DFT results

formula	symmetry	method	result
Ba2 O6 Pa1 Y1	Fm3̄m	r2SCAN meta-GGA	ρ 6.73 g/cm³; energy above the convex hull of competing phases 33 meV atom⁻¹; E_coh 6.75 eV atom⁻¹
Al7 Cu16 Tm6	Fm3̄m	r2SCAN, quasi-harmonic to first order	mean linear thermal expansion coefficient at 300 K from r2SCAN 13.3 10⁻⁶/K; average linear thermal expansion coefficient from 300 to 1000 K calculated with r2SCAN 13.9 10⁻⁶/K; r2SCAN Grüneisen parameter γ at 300 K 1.69; isochoric temperature derivative of pressure at 300 K from r2SCAN 4.28 MPa/K